| crystal | case | functional | remark | EFS relative to isolated DB⁰ + H2(g) + h⁺ at the GaN VBM [eV] |
|---|---|---|---|---|
| near-interface N-Ga3 dangling bond for Al2SiO5 on GaN(0001) | 1.1 Å into the GaN from interface 2, the N face, (000-1), of GaN against Al2SiO5, total charge +1, reaction: among the atoms of N-H + H on an anion, a step that breaks N-H and O-H and forms N-H and O-H | r²SCAN | one path at one site in one model; not checked against measurements | -3.59 |